Computed values

According to DFT-r2SCAN, cubic ordered LaIn0.5Ga0.5 (space group Fm-3m, #225) has an unscreened plasma frequency of 3.43 eV, a root mean square (RMS) electron velocity on the Fermi surface of 5.56 ×10⁵ m/s and a figure of merit ρ0λ of 28.2 ×10⁻¹⁶ Ω m². According to DFT-r2SCAN, orthorhombic BaSrPt2Ga4 (space group Amm2, #38) has an unscreened plasma frequency of 3.84 eV, a root mean square (RMS) electron velocity on the Fermi surface of 5.25 ×10⁵ m/s, a figure of merit ρ0λ of 18.7 ×10⁻¹⁶ Ω m², a lowest plasma frequency ωp of 3.36 eV, a Drude plasma energy (maximum over directions) of 4.33 eV and a best-axis ρλ of 14.7 ×10⁻¹⁶ Ω m². According to DFT-r2SCAN, cubic Ru2AlSb (space group Fm-3m, #225) has an unscreened plasma frequency of 3.53 eV, a root mean square (RMS) electron velocity on the Fermi surface of 8.87 ×10⁵ m/s and a figure of merit ρ0λ of 37.1 ×10⁻¹⁶ Ω m². According to DFT-r2SCAN, tetragonal Cr2MnNi9 (space group P4/mmm, #123) has an unscreened plasma frequency of 3.68 eV, a root mean square (RMS) electron velocity on the Fermi surface of 2.32 ×10⁵ m/s, a figure of merit ρ0λ of 9.83 ×10⁻¹⁶ Ω m², a lowest plasma frequency ωp of 3.39 eV, a Drude plasma energy (maximum over directions) of 3.82 eV and a best-axis ρλ of 9.09 ×10⁻¹⁶ Ω m². At the r²SCAN+rVV10 level, rhombohedral La2SI2 (space group R-3m, #166) shows an unscreened plasma frequency of 1.56 eV, a root mean square (RMS) electron velocity on the Fermi surface of 3.15 ×10⁵ m/s, a figure of merit ρ0λ of 72.4 ×10⁻¹⁶ Ω m², a lowest plasma frequency ωp of 0.14 eV, a Drude plasma energy (maximum over directions) of 1.91 eV and a best-axis ρλ of 48.4 ×10⁻¹⁶ Ω m². At the DFT-r2SCAN level, orthorhombic La3Ga5Al6 (space group Pmmn, #59) shows an unscreened plasma frequency of 2.78 eV, a root mean square (RMS) electron velocity on the Fermi surface of 4.58 ×10⁵ m/s, a figure of merit ρ0λ of 32.5 ×10⁻¹⁶ Ω m², a lowest plasma frequency ωp of 1.99 eV, a Drude plasma energy (maximum over directions) of 3.11 eV and a best-axis ρλ of 26.0 ×10⁻¹⁶ Ω m². At the DFT-r2SCAN level, orthorhombic Pd6Ag5Bi (space group Cmmm, #65) shows an unscreened plasma frequency of 4.40 eV, a root mean square (RMS) electron velocity on the Fermi surface of 6.60 ×10⁵ m/s, a figure of merit ρ0λ of 18.0 ×10⁻¹⁶ Ω m², a lowest plasma frequency ωp of 3.73 eV, a Drude plasma energy (maximum over directions) of 5.01 eV and a best-axis ρλ of 14.9 ×10⁻¹⁶ Ω m². At the DFT-r2SCAN level, hexagonal Sc5Pt3 (space group P63/mcm, #193) shows an unscreened plasma frequency of 2.44 eV, a root mean square (RMS) electron velocity on the Fermi surface of 2.22 ×10⁵ m/s, a figure of merit ρ0λ of 19.4 ×10⁻¹⁶ Ω m², a lowest plasma frequency ωp of 2.00 eV, a Drude plasma energy (maximum over directions) of 3.13 eV and a best-axis ρλ of 12.4 ×10⁻¹⁶ Ω m². At the DFT-r2SCAN level, tetragonal PtAgAu2 (space group P4/mmm, #123) shows an unscreened plasma frequency of 7.12 eV, a root mean square (RMS) electron velocity on the Fermi surface of 9.13 ×10⁵ m/s, a figure of merit ρ0λ of 9.30 ×10⁻¹⁶ Ω m², a lowest plasma frequency ωp of 6.54 eV, a Drude plasma energy (maximum over directions) of 7.39 eV and a best-axis ρλ of 8.28 ×10⁻¹⁶ Ω m². According to DFT-r2SCAN, monoclinic ZnIn2Ga3 (space group Cm, #8) has an unscreened plasma frequency of 8.24 eV, a root mean square (RMS) electron velocity on the Fermi surface of 13.0 ×10⁵ m/s, a figure of merit ρ0λ of 9.76 ×10⁻¹⁶ Ω m², a lowest plasma frequency ωp of 6.72 eV, a Drude plasma energy (maximum over directions) of 9.44 eV and a best-axis ρλ of 7.84 ×10⁻¹⁶ Ω m². According to DFT-r2SCAN, hexagonal Mg2Al (space group P-62m, #189) has an unscreened plasma frequency of 6.77 eV, a root mean square (RMS) electron velocity on the Fermi surface of 9.78 ×10⁵ m/s, a figure of merit ρ0λ of 11.3 ×10⁻¹⁶ Ω m², a lowest plasma frequency ωp of 6.36 eV, a Drude plasma energy (maximum over directions) of 7.52 eV and a best-axis ρλ of 9.25 ×10⁻¹⁶ Ω m². At the DFT-r2SCAN level, La2ReOs2B5 (space group C2) shows an unscreened plasma frequency of 2.21 eV, a root mean square (RMS) electron velocity on the Fermi surface of 3.79 ×10⁵ m/s, a figure of merit ρ0λ of 39.3 ×10⁻¹⁶ Ω m², a lowest plasma frequency ωp of 1.65 eV, a Drude plasma energy (maximum over directions) of 2.64 eV and a best-axis ρλ of 27.5 ×10⁻¹⁶ Ω m².